Calculated properties

Compound	Symmetry	System	Functional	Remark	Result
Ti₂CO	P3̄m1	-	GGA-PBEsol	-	DOS near EF (about ±0.4 eV) 0.480 states/eV per atom; Hill shear modulus 127.1 GPa; VRH-averaged elastic modulus E 323.0 GPa; single-crystal elastic constant C11 387.0 GPa; single-crystal elastic constant C12 134.1 GPa; single-crystal elastic constant C13 172.9 GPa
zinc-blende BP	-	(111) in-plane biaxial strain of -3.6%, no out-of-plane cell relaxation	PET-MAD-S 1.6 (machine-learned potential)	-	strain energy per atom 47.07 meV/atom; mean in-plane normal stress in the tension-positive convention -19.46 GPa
MgHgS₂	R3̄m	+1% equibiaxial strain in (0001)	PET-OMAD-S+D3(BJ) (machine-learned potential)	-	volume per atom 23.0 A^3/atom
Al₈PAs₅Sb₂	R3m	-	r²SCAN	-	unit cell dimension a 4.083 Å; cell length c 80.21 Å; mass density 3.721 g/cm3; nearest-neighbor distance averaged over all atoms 2.468 Å
Mg₃Pt₃Ge	R3̄m	lattice fixed to that of Mg₃Rh₃Ge	HSE	-	DOS near EF (about ±0.2 eV) 0.287 states/eV per atom
InGaSSe	P63mc	-	MACE-MPA-0+D3(BJ) (machine-learned potential)	without LO-TO splitting	highest phonon wavenumber at q = 0 (without LO–TO splitting) 286 cm^-1
SnSi₅P₆	Cm	-	r²SCAN+rVV10	-	mean nearest-neighbour (NN) distance of tin for a coordination number of 3 2.498 Å; mean nearest-neighbour (NN) distance of silicon for a coordination number of 3 2.270 Å
Ba2Mn2Ni2Sb3As	C2	-	SevenNet-l3i5 (machine-learned potential)	doubtful: the cell and its end members may not have kept one structure	mixing enthalpy with respect to I4̄m2 BaMnNiAs₂ and I4̄m2 BaMnNiSb₂ -4.127 meV/atom
LaRu₂As₂	I4/mmm	-	GGA-PBEsol	-	ρλ product along [001] 9.329 10⁻¹⁶ Ω m²
BaSrZrNbO₆	F4̄3m	-	r²SCAN	-	DOS near EF (about ±0.2 eV) 0.217 states/eV per atom
Cs₂MgPbSe₄	I4̄2m	-	PBEsol+D3	-	hole eff. mass (directional harmonic avg.) 0.507 mₑ; Hill shear modulus 10.93 GPa; VRH-averaged elastic modulus E 28.15 GPa; single-crystal elastic constant C11 40.05 GPa; single-crystal elastic constant C12 10.10 GPa
AlInGaBAs₄	Pm	P = 6 GPa	GGA-PBEsol	-	lowest optical phonon frequency at Γ (imaginary shown as negative) 38.85 cm^-1
InAl₂NP₂	Imm2	+1.5% equibiaxial strain in (001)	r²SCAN	-	strain energy per atom 3.392 meV/atom; mean in-plane normal stress in the tension-positive convention 1.994 GPa
ZrCoSi₂	R3̄m	-	HSE	-	bulk modulus 179 GPa
La₆Cu₂SiGeSe₁₄	P3	-	GGA-PBEsol	-	volume per atom 24.7 A^3/atom
Ta₂WCN₂	Pm	lattice fixed to that of Ta₂NbCN₂	HSE	-	calculated E_gap 0.00 eV